Bi3AsSe2 [C2/c], (010) surface, 13.8 Å film / HSE06 / workfunction 3.4 eV
Ag5Cu4 [No. 139], Ni dopant on a Cu site (Ni_Cu) (8-fold site), 6.25% Ni substitution / mBEEF / DOS near EF (about ±0.4 eV) 0.320 states/eV per atom
SrAg3Ga [No. 107], neutral interstitial Ga (Ga_i), 25-atom supercell, referenced to the pure elements / HSE06 (remark: doubtful: it includes the strain energy of another functional's geometry) / formation enthalpy 0.6 eV
pyrochlore Mn2Sb2O7, neutral Sb on the Mn site (Sb_Mn), 44-atom simulation cell / PBEsol (remark: not the ground state) / average outward movement of the atoms coordinating the defect site 0.105 Å / greatest distance moved by any host atom 0.116 Å
Co2GaGe2(0001) surface [No. 164], slab thickness = 14.1 Å / r²SCAN+rVV10 / workfunction 4.9 eV
W3VS4Se4 [No. 156], neutral S-site vacancy (v_S) (site 2 of 4), 36-atom simulation cell / r2SCAN / DOS near EF (about ±0.4 eV) 0.092 states/eV per atom / spin polarisation near the Fermi level 19.61 % / total spin magnetic moment of the cell 4.944 Bohr magnetons / maximum local spin moment 1.621 Bohr magnetons
HfZrNb2Sn2 [No. 107], Sb dopant on a Sn site (Sb_Sn) (next to 4 Hf, 4 Nb and 1 Zr), 1/10 substitution / r2SCAN / DOS near EF (about ±0.4 eV) 0.499 states/eV per atom
Ni7Al3(0 1 0) surface [No. 12], slab thickness = 5.4 Å / r²SCAN+rVV10 / DOS near EF (about ±0.2 eV) 0.863 states/eV per atom
La3FeAu(0 1 0) surface [No. 12], slab thickness = 7.7 Å / r²SCAN+rVV10 / DOS near EF (about ±0.2 eV) 0.991 states/eV per atom / spin polarisation near the Fermi level -10.64 % / maximum local spin moment 1.712 Bohr magnetons
Y5Rh2Au [No. 69], neutral Rh-site vacancy (V_Rh), 32-atom simulation cell / r²SCAN+SOC / DOS near EF (about ±0.4 eV) 0.882 states/eV per atom
InAl3As2Sb2 [Cmm2], neutral In vacancy, 32-atom cell, from the pure elements / r²SCAN+D3(BJ) / formation enthalpy 3.0 eV
awaruite (Ni3Fe), Ge dopant on a Ni site (Ge_Ni), 1/24 substitution / r2SCAN / energy of substitution 0.2 eV